| compound | space group | theory | plasma frequency ω$_p$ [eV] | RMS Fermi velocity [×10⁵ m/s] | minimum plasma energy ħω_p [eV] | Drude plasma energy (maximum over directions) [eV] | resistivity–mean free path product along the best axis [×10⁻¹⁶ Ω m²] |
|---|---|---|---|---|---|---|---|
| Mn$_2$Te$_4$Zr | C2/m, no. 12 | r2SCAN+rVV10 | 0.33 | 2.04 | 0.15 | 0.48 | 527 |